Computed values

YHF [F-43m], at 12 GPa / DFT-LDA (remark: doubtful) / lowest ω_opt(Γ) (< 0 if imaginary) 386.4 1/cm
dimagnesium stannide [Fm-3m], on the lattice of Mg2Pb / DFT (PBE) / lowest ω_opt(Γ) (< 0 if imaginary) 168.7 1/cm
ordered Si0.5Ge0.5 [R-3m], +1% uniaxial strain along [11-20] / DFT (PBEsol) / lowest ω_opt(Γ) (< 0 if imaginary) 71.95 1/cm
CdZnCl4 [C2/m] / BLYP+D3 / lowest ω_opt(Γ) (< 0 if imaginary) 59.44 1/cm